DFT results

DFT (LDA) gives a freestanding sheet of InGa5Te6 (under an in-plane biaxial strain of +2.4%) an electron effective mass of 0.21 m_e.
DFT (r2SCAN) predicts that PbSrZrSnO6 (space group F-43m) (remark: doubtful) has an electron effective mass of 0.40 m_e.
GLLB-SC gives B1 LiCl an electron effective mass of 0.49 m_e.
rev-vdW-DF2 gives SbB2N3 (space group C2/m) an electron effective mass of 0.58 m_e.
DFT (LDA) gives Pb2TiHfO6 (space group Pmm2) (remark: doubtful) an electron effective mass of 0.98 m_e.
DFT (PBE) predicts that β-quartz SiO2 (+1.6% (11-20) biaxial strain, out-of-plane dimension fixed) has an electron effective mass of 0.51 m_e. Measurements on SiO2 (amorphous) find an electron mass of 0.5 m_e (film, tunnelling effective mass, thermally grown thin oxide, Fowler-Nordheim tunnelling).
DFT (PBEsol) gives Cs2Pb2Cl3Br3 (space group Pmmm) an electron effective mass of 0.19 m_e.
WC gives CsKSnCl6 (space group F-43m) (uniaxial strain ε = -1.6% along [001]) an electron effective mass of 0.60 m_e.